DFT results

[SevenNet-l3i5 (machine-learned potential)] Ca3Hg2 in P4/mbm: lowest optical-branch frequency at the BZ center (negative for an imaginary mode) = 41.88 cm⁻¹